When Ni2GeSi (P4/nmm) is calculated with DFT (LDA) (remark: doubtful), the density of states N(E) averaged over approximately E_F ± 0.2 eV is 0.301 states/eV per atom. When cubic HfPdNiGa (F-43m) (using the TiPdNiGa cell parameters) is calculated with DFT (PBEsol), the density of states N(E) averaged over approximately E_F ± 0.2 eV is 0.605 states/eV per atom, the average Fermi velocity is 3.918 10⁵ m/s, the G_H is 27.58 GPa, the E_Hill is 79.87 GPa, the c11 is 278.2 GPa and the c12 is 245.5 GPa. When hexagonal VS2 (P6_3mc) is calculated with BEEF-vdW, the density of states N(E) averaged over approximately E_F ± 0.2 eV is 0.795 states/eV per atom. We ran DFT (PBEsol) on cubic V6NiGe (Pm-3) and found that its density of states N(E) averaged over approximately E_F ± 0.2 eV is 1.618 states/eV per atom, its near-E_F spin polarization is 5.88 % and its largest on-site spin moment is 0.208 μB. We ran vdW-DF on Ta4ZnPbC2 (P-6m2) and found that its density of states N(E) averaged over approximately E_F ± 0.2 eV is 0.487 states/eV per atom. When tetragonal MoB (-4.5% uniaxial deformation along [001]) is calculated with DFT (LDA), the density of states N(E) averaged over approximately E_F ± 0.2 eV is 0.331 states/eV per atom. When tetragonal Hf5RhRu4 (P4/mmm) (+1% biaxial strain parallel to (001)) is calculated with mBEEF (remark: doubtful), the density of states N(E) averaged over approximately E_F ± 0.2 eV is 0.334 states/eV per atom. We ran DFT (PBEsol) on rhombohedral La4AuAg2In (R-3m) and found that its density of states N(E) averaged over approximately E_F ± 0.2 eV is 0.971 states/eV per atom.